Compound & Case & Method & Remark & Initial-state Ga 1s core-level shift (CLS) from the mean Ga binding energy in the defect-free film [eV] & Initial-state ΔBE(Ga 1s) vs. the same atom without the defect [eV] \\
\hline
amorphous InGaZnO4 of low density (5.24 g/cm³) & Ga atom (bonded to 4 O; 2.53 Å from the defect) at an O vacancy (charge +2; the missing O was bonded to 2 Ga and 2 Zn; nearest metals Zn at 1.8 Å, Zn at 2.5 Å, Ga at 2.5 Å, Ga at 2.6 Å and Zn at 3.5 Å) & DFT (r2SCAN) & not checked against measurements; a learned potential made the glass; includes a lasting rearrangement of the glass; without the cell's charged background, about 0.2 eV higher per unit of positive charge; with the core hole its sign may differ & -0.01 & 0.00 \\